amorphous ternary oxide containing indium and zinc in a mole ratio of 5 to 1, O atom (bonded to 3 In at 2.02 to 2.13 Å), defect-free, quenched sample 2 by r²SCAN (remark: such values missed their lab check; a learned potential made the glass) => C_Q(¹⁷O) 4.36 MHz, EFG asymmetry parameter η 0.46
I in place of one Cu atom 3.6 Å below the Cu(100) surface by rev-vdW-DF2 => Δz of I from the topmost clean-surface atoms (positive outward) -3.48 angstrom, I offset from the lattice site 0.08 angstrom, nearest-neighbor I–Cu distance 2.64 angstrom, Bader net atomic charge Q(I) -0.09 e, largest shift in a host atom's position 0.28 angstrom
As dangling bond, one As, one Ga and one In backbond, near the Al₂O₃/In₀.₅Ga₀.₅As(001) interface with As-terminated In₀.₅Ga₀.₅As, 1.4 Å into the In0.5Ga0.5As from interface 2, the lower As-terminated (001) face of In0.5Ga0.5As against Al2O3, total charge 0, reaction: among the atoms of As• + HCl, a step that breaks As-H and forms As-H by HISS (remark: one path at one site in one model; the dangling bond's spin starts on another atom; not checked against measurements) => energy of the reaction-path starting point relative to the neutral dangling bond and HCl at infinite separation -0.92 eV, final-state energy relative to the isolated neutral dangling bond and gas-phase HCl -0.94 eV, total-energy change from separated reactants to separated products 1.93 eV
α-cristobalite SiO2(101) with 4.9 single silanols per nm², band of the bend of CH bonded to two C and Hf (the 5th highest in wavenumber of 5 such; 3 modes per cell) at the reacting site before the step O-Hf(C5H5)(NMe2)2* → O-HfH(C5H5)(NMe2)* + MeN=CH2 (earlier: HfCp(NMe2)3 binds at O-H and loses NMe2 as HNMe2), 1.6 nm² cell by PBEsol (remark: not checked against measurements; rough, from few k-points) => per-cell infrared absorption intensity summed over x and y in the surface plane 160 km/mol
amorphous InGaZnO4, 96 O atoms, defect-free, quenched sample 3 by LAK on r2SCAN geometries (remark: such values missed their lab check; a learned potential made the glass) => overall mean magnitude of the ¹⁷O NMR quadrupolar coupling C_Q 3.55 MHz, average magnitude of C_Q(¹⁷O) for the 48 O atoms bonded to 3 metals 4.69 MHz, average magnitude of C_Q(¹⁷O) for the 48 O atoms bonded to 4 metals 2.42 MHz
IrH(PF₃)₄(ads) on O-precovered Ir(111) with an O areal density of 5.0 × 10^14 cm⁻², 1.61 nm² cell by r2SCAN+rVV10//rev-vdW-DF2 (remark: the same calculation in rev-vdW-DF2 missed its lab check on clean surfaces) => E_ad (negative = bound) -0.98 eV
pair of neutral Li and Na atoms in vacuum, lowest electronic state found, relative to the separate atoms by scalar-relativistic Hartree-Fock (remark: not checked against measurements) => pair interaction energy at an interatomic distance of 1.2 Å 6.576 eV, pair interaction energy at an interatomic distance of 1.3 Å 5.020 eV, pair interaction energy at an interatomic distance of 1.4 Å 3.961 eV, pair interaction energy at an interatomic distance of 1.5 Å 3.191 eV, pair interaction energy at an interatomic distance of 1.6 Å 2.594 eV, pair interaction energy at an interatomic distance of 1.8 Å 1.697 eV
amorphous Si₃N₄ with 4.3×10¹⁴ cm⁻² NH₂ and 4.3×10¹⁴ cm⁻² NH, reaction N-H* + Hf(NMe2)4 → N-Hf(NMe2)3* + HNMe2 (Hf(NMe2)4 = tetrakis(dimethylamido)hafnium) at a full inhibitor layer of trichloro(propyl)silane (bound by Si(nPr)Cl3 + H* → SiC3H7Cl2* + HCl; 2.6 per nm²), 1.16 nm² cell, gas at 10 Pa by transition-state theory on HSE06-D3(BJ)//r2SCAN+rVV10 (remark: not checked against measurements; an unconfirmed saddle; its edge-sharing tetrahedra may be unusually reactive; one patch of a glass that a learned potential made; the separated products may be too high; the slab has a lower form; with estimated vibrations) => log10(r_net / s⁻¹) per site at 150 °C, competing reactions neglected -28.2, log10(r_net / s⁻¹) per site at 250 °C, competing reactions neglected -24.1, log10(r_net / s⁻¹) per site at 350 °C, competing reactions neglected -21.3